DFT results

* Al$_{12}$Ag$_{3}$Au (Im-3m): MACE-MPA-0 (machine-learned potential) (remark: doubtful: the cell and its end members may not have kept one structure) ΔE$_{mix}$ vs. Pm-3m Al$_{3}$Ag and Pm-3m Al$_{3}$Au 2.348 meV per atom
* Al$_{6}$AgAu (P4/mmm): MACE-MPA-0 (machine-learned potential) ΔE$_{mix}$ vs. Pm-3m Al$_{3}$Ag and Pm-3m Al$_{3}$Au 2.878 meV per atom